Computed values

| crystal | theory | result |
|---|---|---|
| Mg(cyanogen)[Pt(CN)4] at −0.4% strain | The DFT code (rVV10) | binding energy of SO$_{2}$ 55.7 kJ/mol; binding energy of N$_{2}$O 30.4 kJ/mol; calculated density 1.37 g/cm³; diameter of the largest free sphere (D$_{f}$) 4.1 Å |
| Ni(aminopyrazine)[Pd(CN)4] at −0.2% strain | r2SCAN-D4 | binding energy of SO$_{2}$ 65.6 kJ/mol; calculated density 1.63 g/cm³; diameter of the largest free sphere (D$_{f}$) 3.9 Å; fractional free volume 48.1 % |